EuNiIO6 (P312) by DFT (r2SCAN) -> number of electrons in occupied 5p states per I atom 1.4, normalized first moment of the occupied I 5p projected density of states about EF -7.26 eV, number of electrons in occupied 2p states per O atom 4.9, normalized first moment of the occupied O 2p projected density of states about EF -3.63 eV
Fe2Rh (Cmcm, orthorhombic) by DFT (r2SCAN) -> number of electrons in occupied 3d states per Fe atom 6.6, normalized first moment of the occupied Fe 3d projected density of states about EF -3.14 eV, number of electrons in occupied 4d states per Rh atom 8.4, normalized first moment of the occupied Rh 4d projected density of states about EF -3.17 eV